Relaxed structures from a DFT study of these cases:
- an N vacancy with added H near the interface of Al2O3 on Al0.25Ga0.75N(0001)
- an N vacancy near the interface of Al2O3 on Al0.25Ga0.75N(0001)

They can include metastable forms and reference structures, such as a clean host or a free molecule. Learned potentials proposed many of the starting structures, and made any amorphous part.

A periodic cell (Al71Ga56H5N74O79, charge +4), relaxed in r2SCAN:
285
Lattice="11.4785 0 0 -0.4415 11.47 0 -0.3357 -0.4538 23.5157" pbc="T T T"
N 3.504 0.891 0.035
N 5.58 3.178 0.042
N 2.525 3.992 0.089
N 7.859 5.481 0.072
N 0.803 10.081 0.088
N 0.363 1.672 0.22
N 8.736 2.392 0.186
N 10.965 4.768 0.182
N 4.714 6.287 0.219
N 6.928 8.587 0.189
N 6.544 0.16 0.33
N 1.741 7.07 0.287
N 10.063 7.818 0.304
N 3.951 9.324 0.276
N 9.125 10.911 0.335
Al 5.187 1.454 0.747
Ga 2.185 2.179 0.734
Ga 7.359 3.713 0.712
Ga 10.483 2.975 0.804
Ga 4.316 4.461 0.769
Ga 1.246 5.248 0.832
Ga 9.576 5.995 0.838
Ga 6.548 6.758 0.787
Ga 2.572 10.622 0.782
Ga 10.961 11.331 0.828
Al 8.291 0.705 0.899
Al 3.491 7.571 0.867
Ga 0.362 8.339 0.867
Ga 8.683 9.076 0.894
Al 5.675 9.832 0.873
N 5.178 1.395 2.688
N 2.159 2.172 2.713
N 10.521 2.964 2.742
N 7.402 3.724 2.702
N 4.316 4.489 2.728
N 6.532 6.796 2.74
N 2.559 10.671 2.741
N 8.249 0.678 2.775
N 1.25 5.303 2.776
N 9.62 6.013 2.78
N 3.404 7.561 2.751
N 0.4 8.304 2.804
N 8.737 9.084 2.812
N 5.67 9.89 2.76
N 10.956 11.369 2.768
Al 6.512 0.181 3.343
Al 3.449 0.934 3.343
Ga 5.641 3.198 3.321
Ga 2.555 3.978 3.349
Ga 4.762 6.283 3.349
Ga 0.373 1.692 3.364
Ga 8.736 2.469 3.366
Ga 10.958 4.747 3.39
Ga 7.838 5.503 3.363
Al 1.69 7.047 3.385
Ga 10.077 7.807 3.389
Ga 6.966 8.577 3.403
Ga 3.88 9.365 3.353
Ga 0.815 10.112 3.401
Ga 9.171 10.883 3.395
N 6.532 0.184 5.25
N 3.412 0.904 5.282
N 0.32 1.724 5.331
N 8.787 2.478 5.33
N 5.65 3.225 5.288
N 2.55 3.989 5.31
N 7.823 5.55 5.318
N 4.809 6.32 5.313
N 1.674 7.046 5.287
N 10.048 7.845 5.342
N 3.853 9.394 5.317
N 10.937 4.712 5.357
N 7.007 8.567 5.363
N 0.836 10.131 5.359
N 9.184 10.841 5.355
Ga 8.298 0.678 5.917
Ga 5.198 1.44 5.875
Ga 2.097 2.211 5.916
Al 10.508 2.963 5.94
Ga 7.424 3.745 5.903
Ga 4.328 4.521 5.879
Ga 1.229 5.27 5.943
Ga 9.615 6.037 5.912
Al 6.545 6.812 5.901
Ga 3.444 7.582 5.9
Ga 0.354 8.333 5.933
Al 8.752 9.09 5.932
Ga 5.655 9.869 5.899
Al 2.559 10.627 5.914
Ga -0.083 -0.081 5.955
N 4.274 4.517 7.835
N 6.554 6.817 7.799
N 8.785 9.108 7.841
N -0.046 -0.04 7.934
N 8.295 0.704 7.892
N 5.178 1.463 7.864
N 2.063 2.254 7.946
N 10.502 2.909 7.865
N 7.441 3.716 7.868
N 1.262 5.253 7.939
N 9.632 6.032 7.865
N 3.454 7.634 7.864
N 0.362 8.337 7.897
N 5.618 9.885 7.863
N 2.579 10.618 7.862
Ga 3.404 0.957 8.336
Al 8.739 2.455 8.427
Ga 5.635 3.269 8.401
Ga 4.782 6.317 8.396
Ga 6.998 8.62 8.422
Al 3.902 9.374 8.431
Ga 6.519 0.196 8.477
Al 0.331 1.699 8.515
Al 2.579 4.006 8.458
Ga 10.913 4.733 8.463
Ga 7.862 5.535 8.451
Ga 1.7 7.087 8.484
Ga 10.081 7.802 8.514
Ga 0.796 10.104 8.532
Ga 9.208 10.892 8.503
N 8.734 2.469 10.316
N 4.803 6.302 10.329
N 3.922 9.428 10.339
N 5.574 3.305 10.355
N 2.644 4.029 10.408
N 10.884 4.696 10.438
N 7.846 5.538 10.42
N 6.993 8.7 10.367
N 6.438 0.226 10.477
O 3.339 0.935 10.474
N 0.305 1.701 10.505
N 1.727 7.094 10.477
N 10.107 7.768 10.486
N 0.88 10.087 10.55
N 9.243 10.905 10.476
Ga 1.211 5.293 10.829
Ga 7.388 3.737 10.883
Ga 6.552 6.873 10.939
Al 2.62 10.589 10.936
Ga 5.192 1.581 11.006
Al 10.401 2.948 10.953
Al 4.38 4.609 10.973
Ga 3.536 7.611 10.956
Ga 8.789 9.117 11.013
Al 5.666 9.897 10.958
Ga 8.293 0.7 11.057
Ga 1.984 2.378 11.063
Ga -0.041 -0.147 11.221
Ga 9.576 6.006 11.163
Ga 0.369 8.273 11.198
H 8.318 0.748 12.592
H 3.569 0.477 12.689
O 7.191 3.326 12.713
O 4.667 4.777 12.75
O 0.95 5.2 12.655
O 6.729 7.262 12.726
O 5.577 9.844 12.719
O 3.035 10.975 12.702
O 4.504 2.071 12.794
O 10.255 3.025 12.785
O 3.956 7.53 12.761
O 9.151 8.99 12.848
O 1.681 2.648 13.075
O 9.172 6.084 13.059
O -0.161 10.886 13.084
O 0.287 7.971 13.165
Al 0.26 3.773 13.445
Al 5.57 3.415 13.613
Al 8.274 7.637 13.564
Al 8.628 2.867 13.685
Al 5.463 8.215 13.67
Al 3.989 6.084 13.788
Al 4.472 10.645 13.809
Al 0.787 6.426 13.921
Al 3.154 2.321 14.026
Al 10.606 9.265 14
Al 1.306 -0.058 14.491
O 8.516 1.335 14.621
O 2.417 6.17 14.628
O 7.032 8.545 14.735
O 5.387 0.503 14.821
O -0.197 4.988 14.762
O 4.022 3.594 14.885
Al 9.312 5.654 14.86
O 5.138 6.761 14.902
O 4.384 9.286 14.85
O 2.828 0.842 14.963
O 8.9 3.94 15.005
O 9.693 7.583 15.007
O 6.528 2.961 15.084
O 9.437 10.277 15.134
O 0.17 1.138 15.168
Al 9.918 0.543 15.341
O 0.664 9.842 15.271
Al 6.908 1.164 15.464
O 7.522 5.881 15.551
Al 7.965 9.59 15.85
Al 6.517 7.262 16.026
Al 7.378 4.178 16.15
Al 4.393 0.811 16.417
Al 2.389 6.481 16.385
O 7.188 11.059 16.39
Al 4.073 9.083 16.545
Al 4.255 3.897 16.64
Al -0.158 5.027 16.633
O 0.675 6.544 16.615
O 2.552 8.21 16.661
O 9.706 5.753 16.774
O 10.031 1.296 16.924
Al 0.305 1.732 16.871
Al 9.638 7.562 16.921
Al 0.964 9.103 16.852
O 7.975 8.215 16.971
O 6.071 1.37 17.067
O 3.719 2.295 17.221
O 0.301 3.451 17.181
O 5.859 4.442 17.243
O 5.314 7.966 17.219
O 3.141 5.165 17.273
O 3.9 10.697 17.274
O 10.75 8.872 17.366
O 8.438 3.782 17.61
Al 7.034 0.252 17.951
O 1.356 1.195 18.108
Al 9.212 2.337 18.077
O 1.552 9.773 18.439
Al 9.037 5.318 18.549
O 8.276 1.077 18.827
O 9.677 7.115 18.848
Al 3.431 2.261 19.011
O 10.814 4.893 19.017
Al 5.063 7.581 18.951
Al 5.899 4.569 19.091
Al 10.24 9.223 19.069
O 5.826 10.631 19.074
Al 1.512 -0.143 19.226
Al 0.342 3.36 19.229
O 2.173 3.568 19.243
O 8.635 10.058 19.168
O 10.474 2.169 19.302
Al 2.91 5.247 19.259
O 4.633 5.908 19.267
O 1.654 6.554 19.275
O 3.716 8.698 19.255
Al 4.027 10.526 19.256
O -0.662 10.921 19.328
O 3.391 0.505 19.475
Al 9.797 0.386 19.581
O 4.901 3.164 19.573
O 7.549 5.115 19.582
Al 1.93 8.337 19.573
Al -0.199 6.561 19.659
Al 7.084 9.594 19.731
O 6.502 7.99 19.8
O 0.096 8.373 19.976
O 1.602 -0.375 21.085
O 0.503 3.546 21.127
O 3.027 5.067 21.165
O 3.959 10.5 21.201
O 9.336 0.543 21.312
O 6.731 1.974 21.271
O 10.707 6.142 21.343
O 3.398 2.204 21.365
O 5.795 4.692 21.42
O 2.034 8.541 21.375
Al 5.268 2.852 21.5
O 8.96 3.743 21.452
O 7.233 9.68 21.491
Al 3.192 0.363 21.607
Al 7.598 5.04 21.553
O 8 6.832 21.605
O 4.815 7.551 21.59
O 10.001 9.164 21.593
Al 2.215 3.564 21.717
Al 0.47 9.495 21.685
Al 8.342 2.021 21.822
Al 10.59 4.385 21.849
Al 6.618 7.989 21.768
Al 4.46 5.813 21.879
Al 3.659 8.899 21.938
Al 9.621 7.41 21.995
Al 8.749 10.389 22.038
H 0.006 1.189 22.714
H 6.241 -0.308 22.82
H 1.397 6.639 22.781

A periodic cell (Al71Ga56H5N74O79, charge +4), relaxed in r2SCAN:
285
Lattice="11.4785 0 0 -0.4415 11.47 0 -0.3357 -0.4538 23.5157" pbc="T T T"
N 3.506 0.892 0.035
N 5.58 3.178 0.044
N 2.529 3.99 0.095
N 7.863 5.478 0.076
N 0.807 10.082 0.087
N 0.366 1.672 0.224
N 8.74 2.391 0.194
N 10.968 4.767 0.187
N 4.714 6.285 0.223
N 6.93 8.585 0.196
N 6.547 0.16 0.333
N 1.744 7.07 0.289
N 10.066 7.819 0.311
N 3.954 9.323 0.28
N 9.129 10.909 0.347
Ga 2.186 2.178 0.741
Ga 7.362 3.712 0.719
Al 5.19 1.453 0.751
Ga 10.487 2.976 0.811
Ga 4.319 4.461 0.777
Ga 1.249 5.25 0.838
Ga 9.579 5.995 0.844
Ga 6.55 6.755 0.794
Ga 2.575 10.621 0.785
Ga 10.965 11.331 0.836
Al 8.294 0.705 0.906
Al 3.492 7.57 0.873
Ga 0.366 8.341 0.871
Ga 8.684 9.074 0.904
Al 5.677 9.832 0.878
N 5.179 1.396 2.689
N 2.16 2.173 2.716
N 10.523 2.966 2.747
N 7.403 3.726 2.705
N 4.318 4.49 2.732
N 6.533 6.796 2.743
N 2.561 10.673 2.741
N 8.25 0.679 2.78
N 1.252 5.305 2.779
N 9.621 6.014 2.784
N 3.405 7.562 2.754
N 0.402 8.306 2.807
N 8.738 9.085 2.819
N 5.671 9.892 2.763
N 10.958 11.37 2.772
Al 6.512 0.183 3.348
Al 3.451 0.936 3.347
Ga 5.642 3.198 3.327
Ga 0.374 1.694 3.37
Ga 8.736 2.471 3.37
Ga 2.556 3.979 3.355
Ga 10.96 4.749 3.396
Ga 7.839 5.504 3.368
Ga 4.762 6.285 3.354
Al 1.691 7.05 3.389
Ga 10.079 7.809 3.394
Ga 6.965 8.578 3.409
Ga 3.881 9.367 3.357
Ga 0.817 10.114 3.406
Ga 9.171 10.885 3.4
N 6.531 0.188 5.251
N 3.412 0.907 5.282
N 0.32 1.727 5.334
N 8.786 2.482 5.332
N 5.649 3.227 5.29
N 2.55 3.992 5.313
N 7.822 5.554 5.321
N 4.809 6.323 5.315
N 1.674 7.05 5.289
N 10.048 7.849 5.345
N 3.853 9.399 5.318
N 10.937 4.716 5.359
N 7.006 8.569 5.365
N 0.837 10.135 5.36
N 9.182 10.844 5.358
Ga 8.296 0.682 5.92
Ga 5.197 1.443 5.882
Ga 2.098 2.213 5.921
Al 10.507 2.967 5.941
Ga 7.422 3.748 5.908
Ga 4.329 4.524 5.883
Ga 1.229 5.275 5.945
Ga 9.614 6.041 5.915
Al 6.544 6.815 5.907
Ga 3.445 7.588 5.904
Ga 0.354 8.338 5.937
Al 8.75 9.092 5.935
Ga 5.655 9.874 5.903
Al 2.56 10.633 5.919
Ga -0.083 -0.079 5.958
N 4.275 4.521 7.836
N 6.551 6.821 7.803
N 8.78 9.11 7.841
N -0.049 -0.038 7.933
N 8.292 0.711 7.892
N 5.175 1.468 7.866
N 2.061 2.258 7.946
N 10.498 2.915 7.863
N 7.437 3.722 7.87
N 1.261 5.261 7.938
N 9.629 6.038 7.866
N 3.455 7.642 7.866
N 0.361 8.345 7.899
N 5.62 9.892 7.862
N 2.581 10.624 7.862
Ga 3.404 0.961 8.352
Al 8.735 2.462 8.427
Ga 5.632 3.272 8.413
Ga 4.778 6.321 8.401
Ga 6.994 8.625 8.426
Al 3.905 9.384 8.437
Ga 6.517 0.204 8.485
Al 0.325 1.702 8.51
Al 2.579 4.013 8.455
Ga 10.912 4.739 8.46
Ga 7.859 5.54 8.455
Ga 1.701 7.098 8.483
Ga 10.08 7.808 8.515
Ga 0.801 10.113 8.537
Ga 9.202 10.895 8.499
N 8.729 2.48 10.315
N 4.794 6.306 10.334
N 3.931 9.441 10.339
N 5.57 3.303 10.363
N 2.641 4.038 10.397
N 10.884 4.703 10.433
N 7.843 5.544 10.423
N 6.986 8.701 10.37
N 6.439 0.234 10.479
O 3.335 0.945 10.476
N 0.293 1.702 10.491
N 1.728 7.109 10.473
N 10.106 7.775 10.487
N 9.227 10.904 10.469
N 0.885 10.102 10.552
Ga 1.214 5.306 10.815
Al 10.399 2.955 10.944
Ga 7.381 3.742 10.891
Ga 6.542 6.875 10.937
Ga 5.178 1.574 11.038
Ga 1.976 2.381 11.038
Al 4.376 4.609 10.976
Ga 3.536 7.631 10.957
Ga 8.779 9.116 11.012
Al 5.67 9.909 10.971
Al 2.632 10.603 10.964
Ga 8.288 0.709 11.051
Ga -0.058 -0.147 11.199
Ga 9.576 6.011 11.159
Ga 0.371 8.288 11.194
H 8.339 0.776 12.586
O 0.931 5.241 12.636
O 7.206 3.361 12.732
O 6.698 7.252 12.729
O 5.62 9.878 12.739
O 3.082 10.819 12.696
O 4.591 2.08 12.8
O 10.262 3.042 12.778
O 4.656 4.786 12.761
O 3.955 7.559 12.765
O 9.111 8.965 12.847
O 1.69 2.717 13.003
O 9.157 6.074 13.063
O -0.253 10.856 13.059
O 0.266 7.975 13.157
H 3.005 -0.026 13.28
Al 0.271 3.8 13.415
Al 5.574 3.424 13.617
Al 8.242 7.611 13.557
Al 8.647 2.878 13.675
Al 5.456 8.239 13.675
Al 3.984 6.106 13.775
Al 4.497 10.686 13.818
Al 3.164 2.281 13.915
Al 0.785 6.444 13.91
Al 10.556 9.22 13.998
Al 1.125 -0.083 14.48
O 2.687 0.73 14.592
O 8.49 1.347 14.616
O 2.412 6.174 14.617
O 7.028 8.524 14.742
O -0.195 4.998 14.755
O 5.346 0.525 14.928
O 3.983 3.528 14.878
Al 9.314 5.65 14.86
O 5.118 6.765 14.915
O 4.435 9.322 14.872
O 8.903 3.933 15.017
O 9.691 7.584 15.009
O 6.506 2.97 15.109
O 9.411 10.27 15.132
O 0.08 1.152 15.175
O 0.596 9.813 15.264
Al 9.845 0.531 15.379
Al 6.917 1.195 15.482
O 7.521 5.877 15.554
Al 7.957 9.568 15.851
Al 6.504 7.248 16.029
Al 7.381 4.177 16.159
Al 2.402 6.479 16.373
O 7.218 11.059 16.399
Al 4.576 0.809 16.595
Al 4.246 3.875 16.614
Al -0.149 5.03 16.618
O 0.688 6.547 16.624
O 2.562 8.215 16.634
Al 4.088 9.079 16.55
O 9.714 5.753 16.778
Al 0.951 9.079 16.837
Al 0.256 1.729 16.878
Al 9.632 7.56 16.926
O 9.98 1.296 16.955
O 7.967 8.204 16.982
O 6.192 1.395 17.148
O 3.762 2.257 17.241
O 0.285 3.451 17.192
O 5.848 4.435 17.239
O 5.315 7.955 17.233
O 3.14 5.149 17.26
O 3.957 10.68 17.328
O 10.742 8.865 17.374
O 8.438 3.79 17.628
Al 7.136 0.222 17.996
O 1.366 1.119 18.017
Al 9.214 2.356 18.124
O 1.556 9.744 18.423
Al 9.038 5.328 18.558
O 8.308 1.096 18.907
O 9.674 7.116 18.859
O 10.807 4.897 19.038
Al 5.069 7.573 18.963
Al 3.458 2.259 19.054
Al 5.904 4.567 19.082
Al 10.246 9.22 19.073
O 5.863 10.627 19.099
Al 1.532 -0.162 19.194
Al 0.349 3.388 19.238
O 2.18 3.552 19.225
O 8.641 10.067 19.159
O 10.521 2.164 19.307
Al 2.914 5.239 19.252
O 4.634 5.899 19.264
O 1.658 6.546 19.278
O 3.726 8.692 19.274
Al 4.063 10.514 19.294
O -0.646 10.911 19.339
O 3.405 0.493 19.465
Al 9.836 0.394 19.61
O 4.925 3.16 19.585
O 7.547 5.119 19.588
Al 1.937 8.331 19.573
Al -0.197 6.563 19.668
Al 7.109 9.57 19.745
O 6.51 7.975 19.811
O 0.102 8.369 19.979
O 1.618 -0.384 21.07
O 0.516 3.564 21.129
O 3.035 5.055 21.16
O 3.972 10.499 21.214
O 9.366 0.542 21.337
O 6.739 1.964 21.286
O 3.396 2.199 21.345
O 5.801 4.691 21.434
O 10.714 6.147 21.354
O 2.04 8.537 21.376
Al 5.284 2.855 21.514
O 8.967 3.739 21.451
O 7.252 9.667 21.5
Al 3.193 0.358 21.612
Al 7.602 5.038 21.56
O 8.008 6.828 21.613
O 4.82 7.545 21.594
O 10.007 9.163 21.593
Al 2.22 3.563 21.73
Al 0.477 9.495 21.683
Al 8.351 2.016 21.832
Al 6.624 7.981 21.782
Al 10.595 4.389 21.856
Al 4.462 5.808 21.884
Al 3.663 8.892 21.943
Al 9.625 7.411 22.004
Al 8.761 10.386 22.054
H 0.006 1.188 22.719
H 6.245 -0.307 22.822
H 1.398 6.64 22.784

A periodic cell (Al71Ga56H5N74O79, charge +4), relaxed in r2SCAN:
285
Lattice="11.4785 0 0 -0.4415 11.47 0 -0.3357 -0.4538 23.5157" pbc="T T T"
N 3.503 0.91 0.028
N 5.586 3.196 0.049
N 2.527 4.002 0.084
N 7.875 5.502 0.091
N 0.805 10.102 0.095
N 0.362 1.689 0.225
N 8.746 2.406 0.197
N 10.968 4.786 0.202
N 4.717 6.302 0.235
N 6.931 8.607 0.193
N 6.543 0.177 0.335
N 1.743 7.084 0.294
N 10.07 7.836 0.307
N 3.95 9.337 0.284
N 9.123 10.935 0.331
Ga 2.182 2.193 0.741
Ga 7.373 3.733 0.729
Al 5.188 1.467 0.752
Ga 10.488 2.992 0.822
Ga 4.314 4.479 0.779
Ga 1.252 5.263 0.843
Ga 6.554 6.778 0.799
Ga 2.572 10.637 0.788
Ga 10.958 11.347 0.834
Al 8.29 0.721 0.908
Ga 9.585 6.019 0.858
Al 3.491 7.585 0.88
Ga 0.366 8.358 0.876
Ga 8.687 9.097 0.896
Al 5.674 9.848 0.879
N 5.172 1.41 2.691
N 2.154 2.186 2.717
N 7.398 3.739 2.712
N 4.312 4.501 2.735
N 2.554 10.687 2.744
N 8.242 0.692 2.784
N 10.517 2.978 2.756
N 1.249 5.316 2.785
N 9.618 6.029 2.796
N 6.527 6.811 2.75
N 3.398 7.574 2.761
N 0.396 8.318 2.811
N 8.732 9.1 2.816
N 5.663 9.905 2.766
N 10.949 11.384 2.773
Ga 5.635 3.211 3.334
Al 6.504 0.195 3.354
Al 3.444 0.949 3.351
Ga 0.369 1.705 3.377
Ga 8.731 2.482 3.379
Ga 2.551 3.989 3.364
Ga 10.956 4.761 3.405
Ga 7.833 5.519 3.375
Ga 4.755 6.297 3.36
Al 1.684 7.061 3.397
Ga 10.072 7.826 3.401
Ga 6.959 8.594 3.413
Ga 3.874 9.379 3.362
Ga 0.808 10.127 3.409
Ga 9.164 10.898 3.405
N 6.515 0.195 5.263
N 3.402 0.917 5.286
N 0.311 1.735 5.342
N 8.776 2.49 5.341
N 5.638 3.236 5.299
N 2.541 3.997 5.323
N 7.81 5.562 5.328
N 4.793 6.332 5.323
N 1.662 7.056 5.298
N 3.837 9.407 5.322
N 10.928 4.723 5.368
N 10.034 7.859 5.351
N 6.99 8.581 5.372
N 0.821 10.144 5.362
N 9.17 10.854 5.364
Ga 8.283 0.691 5.928
Ga 5.182 1.453 5.893
Ga 2.088 2.219 5.934
Ga 7.412 3.756 5.916
Ga 4.316 4.534 5.896
Ga 9.604 6.049 5.92
Al 6.528 6.824 5.912
Ga 3.429 7.598 5.916
Ga 0.342 8.347 5.944
Al 8.735 9.102 5.941
Ga 5.632 9.881 5.919
Al 2.543 10.642 5.92
Ga 11.383 -0.071 5.969
Al 10.499 2.973 5.953
Ga 1.22 5.28 5.958
N 6.529 6.826 7.807
N 8.757 9.117 7.845
N -0.067 -0.032 7.945
N 8.273 0.716 7.901
N 5.156 1.475 7.885
N 10.49 2.916 7.877
N 7.426 3.725 7.88
N 4.259 4.529 7.851
N 9.616 6.04 7.869
N 3.43 7.652 7.879
N 0.343 8.347 7.905
N 5.579 9.894 7.886
N 2.55 10.635 7.854
N 2.052 2.256 7.964
N 1.25 5.255 7.952
Ga 3.386 0.952 8.365
Al 8.727 2.465 8.44
Ga 5.62 3.284 8.421
Ga 4.755 6.335 8.415
Ga 6.97 8.629 8.428
Ga 6.498 0.205 8.489
Al 0.318 1.704 8.534
Al 2.568 4.008 8.479
Ga 10.898 4.741 8.474
Ga 7.843 5.549 8.455
Ga 1.679 7.094 8.497
Ga 10.059 7.812 8.514
Al 3.848 9.398 8.466
Ga 9.183 10.899 8.506
Ga 0.783 10.115 8.552
N 8.729 2.479 10.33
N 4.764 6.323 10.349
N 5.563 3.318 10.379
N 2.636 4.016 10.425
N 10.867 4.703 10.449
N 7.823 5.555 10.417
N 6.95 8.707 10.371
N 3.822 9.468 10.372
N 6.411 0.226 10.487
N 0.302 1.701 10.523
N 1.697 7.087 10.484
N 10.073 7.774 10.48
N 0.835 10.09 10.547
N 9.196 10.907 10.473
O 3.333 0.935 10.561
Ga 1.201 5.282 10.834
Ga 7.387 3.754 10.891
Ga 6.519 6.881 10.942
Al 5.594 9.892 10.935
Ga 5.171 1.584 11.009
Al 10.404 2.951 10.968
Al 4.362 4.624 10.995
Ga 3.493 7.635 10.992
Ga 8.749 9.117 11.011
Ga 8.262 0.706 11.058
Ga 1.998 2.349 11.095
Al 2.528 10.609 11.131
Ga -0.09 -0.161 11.208
Ga 9.556 6.011 11.159
Ga 0.338 8.272 11.184
H 8.277 0.777 12.59
O 7.252 3.418 12.736
O 0.998 5.143 12.665
O 6.68 7.24 12.734
O 5.355 9.74 12.654
O 10.311 3.002 12.803
O 4.66 4.803 12.78
O 3.873 7.511 12.805
O 9.111 8.955 12.84
O 4.662 2.136 12.858
O 2.622 10.887 12.934
O -0.247 10.822 13.05
O 1.793 2.604 13.108
O 9.149 6.064 13.055
O 0.265 7.925 13.145
Al 0.334 3.713 13.474
H 5.481 1.145 13.587
Al 5.652 3.529 13.644
Al 8.235 7.605 13.551
Al 8.674 2.864 13.69
Al 5.417 8.216 13.68
Al 4.218 10.57 13.721
Al 3.952 6.082 13.832
Al 0.787 6.389 13.9
Al 10.595 9.233 13.966
Al 3.279 2.289 14.051
Al 1.563 -0.21 14.231
O 5.8 0.403 14.177
O 8.625 1.312 14.588
O 2.385 6.143 14.68
O 7.023 8.538 14.72
O -0.166 4.952 14.77
Al 9.318 5.647 14.855
O 5.11 6.784 14.928
O 4.394 9.352 14.914
O 0.399 1.077 15
O 4.074 3.603 14.951
O 8.931 3.932 15.016
O 9.705 7.549 14.999
O 3.135 0.833 15.095
O 6.593 2.903 15.077
O 9.477 10.246 15.111
Al 10.114 0.516 15.158
O 0.752 9.819 15.211
Al 6.956 1.066 15.35
O 7.499 5.855 15.542
Al 7.992 9.586 15.812
Al 6.525 7.268 16.027
Al 7.412 4.145 16.153
O 7.16 11.032 16.321
Al 2.35 6.46 16.433
Al -0.161 4.958 16.643
Al 4.059 9.059 16.581
Al 4.051 0.823 16.712
Al 0.456 1.662 16.718
Al 4.264 3.907 16.706
O 0.658 6.468 16.727
O 2.538 8.185 16.674
O 5.866 1.173 16.836
O 10.183 1.271 16.756
O 9.7 5.72 16.758
Al 0.988 9.158 16.833
Al 9.668 7.541 16.908
O 8 8.212 16.943
O 0.361 3.376 17.179
O 5.324 7.963 17.243
O 5.895 4.402 17.27
O 3.155 5.179 17.332
O 10.775 8.873 17.334
O 3.702 2.4 17.445
O 3.809 10.636 17.365
O 8.477 3.731 17.602
Al 6.961 0.243 17.846
O 1.532 0.865 17.756
Al 9.329 2.276 17.91
Al 9.048 5.291 18.526
O 1.554 9.709 18.475
O 8.301 1.05 18.628
O 9.688 7.096 18.814
O 10.817 4.875 18.993
Al 5.075 7.572 18.971
Al 10.267 9.235 19.031
Al 5.944 4.584 19.106
O 5.823 10.661 19.057
Al 1.533 -0.176 19.163
O 10.529 2.109 19.217
Al 0.322 3.374 19.245
O 8.653 10.05 19.172
Al 3.511 2.314 19.251
O 2.156 3.547 19.319
Al 2.915 5.251 19.278
O 4.66 5.896 19.293
O 1.651 6.535 19.324
O 3.72 8.665 19.303
Al 4.022 10.495 19.293
O -0.65 10.939 19.287
Al 9.781 0.371 19.529
O 3.397 0.511 19.486
O 7.582 5.123 19.584
Al -0.208 6.556 19.641
Al 1.922 8.311 19.599
O 5.001 3.183 19.669
Al 7.086 9.623 19.724
O 6.508 8.016 19.81
O 0.074 8.363 19.984
O 1.598 -0.372 21.058
O 0.472 3.545 21.142
O 3.05 5.066 21.18
O 3.954 10.496 21.212
O 9.328 0.56 21.264
O 6.754 1.949 21.297
O 3.387 2.211 21.315
O 10.693 6.143 21.332
O 2.019 8.544 21.395
O 8.965 3.753 21.464
O 5.836 4.725 21.47
O 7.231 9.711 21.487
Al 3.178 0.355 21.607
Al 5.339 2.886 21.558
Al 7.626 5.072 21.574
O 8.01 6.861 21.61
O 4.824 7.559 21.604
O 10.009 9.191 21.613
Al 2.197 3.58 21.712
Al 0.461 9.511 21.689
Al 8.364 2.031 21.834
Al 6.625 8.015 21.772
Al 10.583 4.403 21.875
Al 4.478 5.824 21.898
Al 3.652 8.892 21.946
Al 9.634 7.433 21.995
Al 8.752 10.415 22.03
H 0.004 1.211 22.719
H 6.246 -0.291 22.825
H 1.4 6.657 22.789
